K2Ni(H2P2O7)2·2H2O (space group P-1)
functional: r2SCAN+U and HSE06
ion-clamped dielectric constant: 2.28
ionic dielectric constant ε_ion: 3.13
refractive index (RI): 1.51
linear birefringence: 0.037
reflectivity below the band gap: 0.041
optical polarizability: 25.2 Å³ per formula unit

trigonal lithium hexafluorozirconate
functional: r2SCAN
ion-clamped dielectric constant: 2.27
ionic dielectric constant ε_ion: 6.79
refractive index (RI): 1.51
linear birefringence: 0.009
reflectivity below the band gap: 0.041
optical polarizability: 6.98 Å³ per formula unit

Ba3Si2P4 (space group C2/c)
functional: r2SCAN and r2SCAN+rVV10
ion-clamped dielectric constant: 7.96
ionic dielectric constant ε_ion: 11.1
refractive index (RI): 2.82
linear birefringence: 0.118
reflectivity below the band gap: 0.227
optical polarizability: 42.3 Å³ per formula unit

elpasolite Rb2KGaF6 (space group Fm-3m)
functional: r2SCAN
remark: has imaginary modes
ion-clamped dielectric constant: 2.05
refractive index (RI): 1.43
linear birefringence: 0.000
reflectivity below the band gap: 0.031
optical polarizability: 10.5 Å³ per formula unit
highest longitudinal-optic (LO) polar mode frequency: 540 1/cm

rock-salt PbTe (space group Fm-3m)
functional: HSE06
ion-clamped dielectric constant: 22.1
refractive index (RI): 4.70
linear birefringence: 0.000
reflectivity below the band gap: 0.421
optical polarizability: 14.3 Å³ per formula unit
measured: electronic permittivity = 32.8 (low temperature), refractive index = 5.5 (infrared, over 3.5-40 um)

Ga2AlSb3 (space group I-4m2)
functional: HSE06
ion-clamped dielectric constant: 12.3
refractive index (RI): 3.50
linear birefringence: 0.005
reflectivity below the band gap: 0.309
optical polarizability: 32.5 Å³ per formula unit

KBiP2S6 (space group P2_1)
functional: r2SCAN
ion-clamped dielectric constant: 5.45
ionic dielectric constant ε_ion: 8.51
refractive index (RI): 2.33
linear birefringence: 0.183
reflectivity below the band gap: 0.160
optical polarizability: 35.8 Å³ per formula unit

Sr6ON2F3 (space group C2/m)
functional: HSE06
ion-clamped dielectric constant: 4.67
refractive index (RI): 2.16
linear birefringence: 0.285
reflectivity below the band gap: 0.135
optical polarizability: 30.6 Å³ per formula unit